When tetragonal lanthanum platinum germanide LaPtGe₃ (I4mm, no. 107) (+3% [001] uniaxial strain, lateral dimensions fixed) is calculated with HSE, the density of states within about 0.2 eV of the Fermi energy is 0.188 states/eV per atom, the strain energy E_s is 8.634 meV/atom and the uniaxial stress σ (positive in tension) is 4.465 GPa.
We ran r²SCAN on trigonal Zr₂SSe₂Te (P3m1, no. 156) and found that its density of states within about 0.2 eV of the Fermi energy is 0.140 states/eV per atom.
When MgScRh4 (F-43m) (on the lattice of MgLaRh4) is calculated with WC, the density of states within about 0.2 eV of the Fermi energy is 0.886 states/eV per atom.
When tetragonal Ti-Pt-Ni-Zn compound TiPtNiZn (I4̄m2, no. 119) (-2.25% uniaxial strain parallel to [100]) is calculated with MGGAC (remark: doubtful: the average over energy may be far from the value at the Fermi level itself, and can even change the other way), the density of states within about 0.2 eV of the Fermi energy is 0.496 states/eV per atom.
When cubic magnesium hafnium oxide MgHf₃O₄ (Pm3̄m, no. 221) (at the lattice parameters of MgHf₃N₄) is calculated with SCAN, the density of states within about 0.2 eV of the Fermi energy is 0.508 states/eV per atom.
We ran r2SCAN+D4 on tetragonal Sr-Cd-Zn compound SrCdZn (P4/nmm, no. 129) and found that its density of states within about 0.2 eV of the Fermi energy is 0.636 states/eV per atom.
When rhombohedral GaSb₃STe₅ (R3m, no. 160) is calculated with r2SCAN+rVV10, the density of states within about 0.2 eV of the Fermi energy is 0.114 states/eV per atom.
When Hf2ZrRh (P4/mmm) is calculated with LDA, the density of states within about 0.2 eV of the Fermi energy is 0.951 states/eV per atom and the Fermi velocity averaged over the Fermi surface is 3.476 10⁵ m/s.
When hexagonal Ba-Ag-Sn compound BaAgSn (P6₃/mmc, no. 194) is calculated with SOGGA, the density of states within about 0.2 eV of the Fermi energy is 1.155 states/eV per atom.
We ran AM05+SOC on MoNiCuAl (F-43m) and found that its density of states within about 0.2 eV of the Fermi energy is 1.258 states/eV per atom, its largest single-site spin moment (m_max) is 0.392 Bohr magnetons and its maximum absolute m_orb over all atomic sites is 0.013 Bohr magnetons.
We ran r²SCAN on cubic zirconium antimonide Zr₃Sb (Pm3̄m, no. 221) and found that its density of states within about 0.2 eV of the Fermi energy is 1.267 states/eV per atom, its Fermi velocity averaged over the Fermi surface is 3.158 10⁵ m/s, its isotropically averaged Drude plasma energy is 4.621 eV and its orientation-averaged ρλ product is 9.454 10⁻¹⁶ Ω m².
We ran r²SCAN on tetragonal Zr-Fe-Zn compound Zr₃FeZn₂ (P4/mmm, no. 123) and found that its density of states within about 0.2 eV of the Fermi energy is 0.597 states/eV per atom, its spin polarization near the Fermi level is 8.67 % and its largest single-site spin moment (m_max) is 1.771 Bohr magnetons.
We ran r²SCAN on ThCr2Si2-type Rh₂BaAs₂ (I4/mmm, no. 139) and found that its density of states within about 0.2 eV of the Fermi energy is 0.665 states/eV per atom.
When TiZrC (P3m1) is calculated with r2SCAN+rVV10, the density of states within about 0.2 eV of the Fermi energy is 0.636 states/eV per atom, the Fermi velocity averaged over the Fermi surface is 2.931 10⁵ m/s, the isotropically averaged Drude plasma energy is 3.316 eV, the Drude ħω_p (ab-plane component) is 3.718 eV, the bare c-axis plasma frequency ω_p,c is 2.309 eV and the orientation-averaged ρλ product is 17.09 10⁻¹⁶ Ω m².
We ran AM05 on orthorhombic Nb-Ta-W compound NbTa₂W₃ (Amm2, no. 38) and found that its density of states within about 0.2 eV of the Fermi energy is 0.709 states/eV per atom.
When cubic Zr-Ta-Hf compound ZrTaHf₂ (Fm3̄m, no. 225) is calculated with LDA (VWN), the density of states within about 0.2 eV of the Fermi energy is 1.826 states/eV per atom and the Fermi velocity averaged over the Fermi surface is 3.656 10⁵ m/s.
When cubic trinickel silicide (Ni₃Si) (Pm3̄m, no. 221) is calculated with HSE, the density of states within about 0.2 eV of the Fermi energy is 0.329 states/eV per atom and the Fermi velocity averaged over the Fermi surface is 1.933 10⁵ m/s.
We ran GGA-PBEsol on orthorhombic titanium vanadium molybdenum nitride Ti₂VMoN₂ (Imm2, no. 44) and found that its density of states within about 0.2 eV of the Fermi energy is 0.740 states/eV per atom, its shear modulus (VRH average) is 99.07 GPa, its VRH-averaged elastic modulus E is 257.2 GPa, its Voigt-Reuss-Hill Poisson ratio ν_VRH is 0.298, its aggregate compressional wave velocity V_P is 7.331 km s⁻¹ and its S-wave velocity of the polycrystalline material is 3.931 km s⁻¹.
We ran r²SCAN on Ti (P6/mmm) and found that its density of states within about 0.2 eV of the Fermi energy is 0.839 states/eV per atom and its Fermi velocity averaged over the Fermi surface is 2.239 10⁵ m/s.
We ran LDA on Ta4VN5 (P-6m2) and found that its density of states within about 0.2 eV of the Fermi energy is 0.073 states/eV per atom.
When tetragonal V-Mo-Pd compound V₂MoPd (P4/mmm, no. 123) is calculated with LDA (VWN), the density of states within about 0.2 eV of the Fermi energy is 1.174 states/eV per atom and the Fermi velocity averaged over the Fermi surface is 2.790 10⁵ m/s.
When tetragonal zinc indium telluride Zn₅InTe (P4/mmm, no. 123) is calculated with optB86b-vdW, the density of states within about 0.2 eV of the Fermi energy is 0.334 states/eV per atom.
When tetragonal Y₂Pd₂PBiO₂ (P4mm, no. 99) is calculated with mBEEF, the density of states within about 0.2 eV of the Fermi energy is 0.704 states/eV per atom.
We ran MVS on CoPt2Sn (P4/mmm) (remark: not the ground state) and found that its density of states within about 0.2 eV of the Fermi energy is 0.989 states/eV per atom, its Fermi velocity averaged over the Fermi surface is 2.275 10⁵ m/s, its spin polarization near the Fermi level is -70.43 % and its largest single-site spin moment (m_max) is 1.873 Bohr magnetons.